Calculated properties

| Crystal | System | Theory | Remark | Result |
|---|---|---|---|---|
| 2H polytype of WSe2 (P63/mmc) with vanadium replacing 12.5% of the tungsten (2.0×10²¹ dopant atoms per cm³) | bulk layered compound, periodic impurities in the neutral charge state, lattice vectors from r2SCAN+rVV10 before doping, SOC off | LAK on r²SCAN+rVV10 geometries | not checked against measurements | Fermi level below the valence band edge (undoped host with as many holes in rigid bands) 0.466 eV; density of states at the Fermi level (undoped host with as many holes in rigid bands) 1.1e+22 per eV per cm³ |
| indium antimonide | Be incorporated on the In sublattice | r²SCAN+rVV10 with HSE06 band edges + a hydrogenic model with r²SCAN's band mass | an unsure finite-size correction; spin-orbit coupling matters here, and is left out; this method missed its lab check | transition level above valence band (0/-1) 0.02 eV; transition level below conduction band (0/-1) 0.34 eV |
| hexafluorobutadiene adsorbed on bare TiN(111), ending in Ti | coverage 1.08 per nm², reacted: split into 5 × F (on Ti) and C4F (on Ti), 5 C-F bonds opened | rev-vdW-DF2 | the same calculation in r2SCAN+rVV10 missed its lab check; other products may be lower | reactive adsorption energy from the gas (negative if exothermic) -19.53 eV |
| α-cristobalite SiO2(101) with 4.9 single silanols per nm² | reaction O-InMe2* + H2O2 → O-InMe(OMe)* + H2O (oxidant's insertion; following O-H* + InMe3 → O-InMe2* + CH4; the grafted In is bonded to one O and one OH of the surface), 1.63 nm² cell | RPBE//r²SCAN+rVV10 | not checked against measurements | adsorption energy before reaction (negative if bound) -0.33 eV; reaction energy (from the separated reactants to the separated products, at the best site found) -3.05 eV |
| cubic boron nitride | complex of Mg incorporated on the B sublattice and C incorporated on the B sublattice, C1-symmetric defect with net charge -2 | PBEsol at r²SCAN's lattice | - | mean distance from C to 2 N neighbours (for the defect's C) 1.426 Å |
| an O vacancy with added NH near the interface of amorphous La2O3 on amorphous SiO2 | 0.5 Å into the amorphous La2O3 from interface 1 | HSE06 | one site in one model; the passivant doesn't stay bonded at the defect; its depth differs with its charge; this method missed its lab check | isotropic N-14 hyperfine coupling of the atom with the most spin (charge state +5) 24.8 MHz |
| hydrogenated amorphous silicon carbide (SiC:H) with 42% H (modelled as Si40C44H60) | reaction Si-H + H2S → Si-SH + H2 of one molecule with one Si-H bond, at one 1.49 Å bond picked as typical, with the attacked Si bonded to 2 H and 2 C, and the leaving H to 1 Si | r²SCAN+rVV10 | this method missed its lab check on reaction energies; the glass is a bond-switching model | reaction energy (from the free gas and the empty glass, with the by-product removed to the gas, negative if favourable) 0.23 eV |
| HCO adsorbed on Mo(321) already carrying 6.3 Br adatoms per square nanometre | 1.11 nm² surface supercell | rev-vdW-DF2 | - | net Bader charge on the adsorbate -1.11 e; work function change on adsorption 0.09 eV; highest harmonic wavenumber of the adsorbate 2946 cm-1 |
| amorphous phase of In-Ga-Zn-O with 10:1:1 cation stoichiometry | In atom (neighbours O at 2.12, 2.13, 2.19, 2.28 and 2.35 Å; H at 1.90 Å; nearest metal In at 3.30 Å; 1.9 Å from the defect) at an O vacancy with one H 2.1 Å away (charge -1; as H on metal; the missing O was bonded to 3 In and 1 Zn; the metals nearest to the vacant site are In at 1.6 Å, In at 1.8 Å, Zn at 2.4 Å, In at 2.8 Å and In at 3.5 Å) | HSE06 on r²SCAN geometries | such values missed their lab check, which had only other elements; a learned potential made the glass; it may ionize in a larger cell; metals trap two of the electrons, and in HSE06 such forms are almost never as stable as charge +1 | quadrupole coupling C_Q of ¹¹⁵In 73 MHz; field-gradient asymmetry η 0.75 |
| gallium zinc oxide (amorphous, 5 Ga per 1 Zn) | O atom (bonded to 3 Ga; 3.02 Å from the defect) at an O vacancy with one H 2.4 Å away (charge -1; as H on metal; the missing O was bonded to 3 Ga; the metals nearest to the vacant site are Ga at 1.5 Å, Ga at 1.7 Å, Ga at 2.1 Å, Ga at 3.1 Å and Zn at 3.4 Å) | r2SCAN | not checked against measurements; a learned potential made the glass; metals trap two of the electrons; without the cell's charged background, about 0.2 eV higher per unit of positive charge; with the core hole its sign may differ | initial-state O 1s binding-energy shift (relative to its element's mean in the defect-free film) -0.48 eV; initial-state O 1s binding-energy shift (relative to the same atom without the defect) -0.31 eV |
| pristine NiSi(010) in the Pnma setting with b as the smallest lattice parameter | surface Ni atom (bonded to 6 Si, and to Hf of the adsorbate; 1.3 Å below the adsorbate-free surface's top heavy atom; one of 2 alike) beside reacted HfI4 (split into HfI2 (on Ni and Si), I (on Ni) and I (on Si)), 0.89 nm⁻² coverage | r²SCAN ΔSCF on r²SCAN+rVV10 geometries | its lab check passed, but had no case like this; the thin slab distorts; the surface is metastable, as it has a lower form; other products may be lower | core-level Ni 2p3/2 binding-energy shift (relative to the substrate's own line) -0.56 eV; initial-state part of the Ni 2p3/2 shift (relative to the substrate's own line) -0.46 eV; final-state (screening) part of the Ni 2p3/2 shift (relative to the substrate's own line) -0.10 eV |
| HfN(100) surface carrying 29.4 adsorbed fluorine atoms per nm², with no adsorbates beforehand | reaction HF(g) → F(surface) + 1/2 H2(g), surface unit cell of 0.81 nm² | rev-vdW-DF2//r²SCAN+rVV10 | not checked against measurements; a rebuilt layer, which a real surface needn't reach; the slab may be too thin | mean reaction energy (from zero up to this coverage) -1.42 eV |
| an NbOI2-type monolayer of NbOClBr (Cl above, Br below) | uniform polarization reversal at fixed lattice | PBEsol | not checked against measurements | switching barrier 14.88 meV per 8-atom cell |
| a shorted capacitor of wurtzite Al0.67Sc0.33N (0001) on Mo(110) and under Ru(0001) | 8 cation planes thick, ordered alloy with zigzag chains of the rarer cation, bcc Mo and hcp Ru strained to fit the film, abrupt single-domain model, polarized away from the top interface | LDA on r²SCAN+rVV10 geometries | the same calculation in HSE06 missed its lab check | electron barrier (interface that the polarization points away from) 1.23 eV; electron barrier (interface that the polarization points toward) 1.04 eV; hole barrier (interface that the polarization points away from) 1.49 eV; hole barrier (interface that the polarization points toward) 1.68 eV |
| H* on Si-terminated TaSi2(10-12) with CH3O* preadsorbed at a coverage of 7.9 nm⁻² | 1.53 nm² surface supercell | rev-vdW-DF2 | this method missed its lab check on clean surfaces; the surface itself rearranges; the layer rearranges into a lower form than its reference; the layer has a lower arrangement that the search missed; the search may have missed a lower arrangement of the layer; may include a further rebuilding of the surface | formation energy (against H2(g)) -0.35 eV; change in adsorption energy from the clean surface (positive if weaker) 0.01 eV |
| SiH2Cl2* dissociation to SiH2Cl* and Cl* on the Co/Si-terminated CoSi(100) surface with 13.7 preadsorbed Si atoms per nm² | 1.17 nm² surface supercell | RPBE//rev-vdW-DF2 | the reactant is unbound in this method, so this means little | activation barrier from the adsorbed reactant 0.76 eV |
| gallium phosphide | Ti incorporated on the Ga sublattice, charge -1, spin 1, about Td symmetry, nucleus: Ti with 4 P at 2.45 Å, part of the defect and with the most spin | r²SCAN on HSE06 geometries | - | net spin on the atom (in its Voronoi cell) 1.521 electrons |
| the gas-phase silylation Rh(acac)(cod) + SiHCl3 → Rh(SiCl3)(cod) + Hacac | Hacac: acetylacetone (enol), acac: acetylacetonate, cod: 1,5-cyclooctadiene | PW6B95-D3(BJ)//ωB97X-D3(BJ) | not checked against measurements | transition-state enthalpy at 298 K (relative to the separated reactants, singlet path, step 1 of 2) 20.9 kJ/mol |
| surface step AlH2(acac)* → AlH2* + acac* on the Ir(111) surface | acac: acetylacetonate | harmonic transition-state theory on optB88-vdW//rev-vdW-DF2 | the same calculation in rev-vdW-DF2 missed its lab check on barriers; the barrier may be far too high, as the path may not begin at the reactant's lowest pose | log10 of the reaction probability per collision from the gas (300 °C) 0.0 |
| cubic BN (F-43m) doped with Ge on 3.12% of the N sites (2.7×10²¹ cm⁻³) | neutral dopants in a periodic supercell, lattice constants fixed at the undoped r2SCAN values, 3m site symmetry, without SOC | TASK on r²SCAN geometries | not checked against measurements; another form is close in energy, and other methods may prefer it; other states lie between the host-like edges | calculated gap between the doped cell's filled and empty bands (at the sampled k-points) 0.448 eV |
| amorphous In-Zn oxide (In:Zn = 2:1) | O atom (bonded to 2 In and 2 Zn at 2.01 to 2.42 Å), defect-free, quenched sample 7 | r2SCAN | such values missed their lab check; a learned potential made the glass | quadrupole coupling C_Q of ¹⁷O -4.46 MHz; field-gradient asymmetry η 0.26 |
| rutile GeO2 (P42/mnm) with Hf on 4.17% of the Ge sites (1.5×10²¹ cm⁻³) | periodic array of neutral dopants, at the undoped r2SCAN lattice, no spin-orbit coupling | TASK on r²SCAN geometries | the same calculation in HSE06 missed its lab check | calculated change in the band gap on doping (between the host-like band edges) 0.220 eV |
| pre-reactive complex for the protonolysis reaction Hf(OH)3F + H2O → Hf(OH)4 + HF in the gas phase | in the singlet electronic state | ωB97X-D3(BJ) | - | Hf-F distance (bond that the reaction breaks) 1.93 Å; Hf-F Mayer bond order (bond that the reaction breaks) 0.94; H-O distance (bond that the reaction breaks) 0.97 Å; H-O Mayer bond order (bond that the reaction breaks) 0.95; Hf-O distance (bond that the reaction forms) 2.37 Å; Hf-O Mayer bond order (bond that the reaction forms) 0.32 |
| Zr2Al2O7 with an amorphous structure | reaction Zr-O + HCl → Zr-Cl + H-O of one molecule with one Zr-O bond, for one 2.17 Å bond chosen as representative, with 8 O around the Zr under attack and 1 Al plus 2 Zr around the leaving O, at 97° and 112° to the bond | r²SCAN+rVV10 | a learned potential made the glass; the molecule splits at another bond first; the attacked bond doesn't fully break | calculated gap of the cell at Γ (in the product) 3.97 eV |
| Al on Si's site with added H near the interface of nitrided SiO2 on the polar faces of 4H-SiC | 5.8 Å inside 4H-SiC at interface 1 with nitrided SiO2 (Si face, (0001)) | HSE06 | one site in one model; not checked against measurements | binding energy (positive if bound) relative to a free H atom (charge 0 before and after) 2.20 eV; binding energy (positive if bound) relative to a free H atom (charge -1 before and after) -0.68 eV; binding energy (positive if bound) relative to a free H atom (Fermi level at the VBM of 4H-SiC) 2.30 eV; binding energy (positive if bound) relative to a free H atom (Fermi level at mid-gap of 4H-SiC) 1.25 eV; binding energy (positive if bound) relative to a free H atom (Fermi level at the CBM of 4H-SiC) 0.62 eV |
| amorphous phase of In-Ga-Zn-O with 1:1:4 cation stoichiometry | O atom (bonded to 1 Ga and 3 Zn; 2.44 Å from the defect) at an O vacancy holding one H (charge +1; as H on metal; the missing O was bonded to 2 In and 2 Zn; nearest metals In at 1.9 Å, Zn at 2.0 Å, Zn at 2.2 Å, In at 3.0 Å and Ga at 3.0 Å) | LAK on r²SCAN geometries | such values missed their lab check; a learned potential made the glass; the sign means little, as η is near 1 | quadrupole coupling C_Q of ¹⁷O 2.90 MHz |
| aluminum nitride | complex of Ga incorporated on the Al sublattice and B incorporated on the Al sublattice, charge +1, spin 1/2, about C1 symmetry, nucleus: N with 4 Al at 1.87 to 1.90 Å, 2.9 Å from the atom with the most spin, the higher in isotropic coupling's size of 2 such | HSE06 | - | principal ¹⁴N hyperfine value (smallest in size) 1.41 MHz; principal ¹⁴N hyperfine value (middle in size) 1.42 MHz; principal ¹⁴N hyperfine value (largest in size) 8.09 MHz; core-polarization part of the isotropic ¹⁴N hyperfine coupling -2.05 MHz |
| homogeneous gas-phase protolytic reaction between YCl3 and H2O2 producing Y(OOH)Cl2 and HCl | - | collision-limit rate theory on ωB97M-V//ωB97X-D3(BJ) | this method missed its lab check on rates; no saddle was found, and the real rate may be far lower | log10 of an upper bound on the reaction probability per collision (100 °C, high-pressure limit) -0.8; log10 of an upper bound on the reaction probability per collision (200 °C, high-pressure limit) -0.7; log10 of an upper bound on the reaction probability per collision (300 °C, high-pressure limit) -0.7; log10 of an upper bound on the reaction probability per collision (400 °C, high-pressure limit) -0.6 |
| clean monoclinic WO3(001) | ordered monolayer of the phosphonic acid C7H9O3P (R-PO(OH)2 → RPO3H* + H*, R = benzyl, H* on a surface anion) | rev-vdW-DF2 | not checked against measurements; a small difference, which magnifies errors; at one density or more, protons moved, so the layer isn't quite the equation's product | reaction energy per added molecule (on going from 1.84 to 3.69 per nm², negative if favourable) -2.5 eV |
| monolayer CuInP2Se6 in the CuInP2S6 structure | at -4% biaxial strain, relaxed from a polar start, dipole pointing down | PBEsol with spin-orbit coupling | not checked against measurements; it has no polar well | valence band maximum relative to the vacuum above (at Γ) -4.708 eV; conduction band minimum relative to the vacuum above (at Γ) -4.010 eV |
| (110)-oriented Si with an otherwise H-saturated surface | reaction SnH3* + H* → SnH2* + H2(g) (elimination from an adsorbed fragment; the group's H leaves with the other site's H) at two bonded surface atoms (Ge-SnH3 and Ge-H), 1.25 nm² surface cell | transition-state theory on HSE06-D3(BJ)//r²SCAN+rVV10 with a CCSD(T) cluster correction | not checked against measurements | log10 of the rate constant of crossing the barrier in s⁻¹ (400 °C) -0.5; log10 of the rate constant of crossing the barrier in s⁻¹ (600 °C) 2.6; log10 of the rate constant of crossing the barrier in s⁻¹ (800 °C) 4.6; log10 of the rate constant of crossing the barrier in s⁻¹ (1000 °C) 6.0 |
| gaseous Co(MeCp)H | name: hydrido(methylcyclopentadienyl)cobalt | G0W0@ωB97X-D3(BJ)//ωB97X-D3(BJ) | not checked against measurements | binding energy of occupied level 31 (counted from the highest, with levels of like energy grouped) 27.3 eV |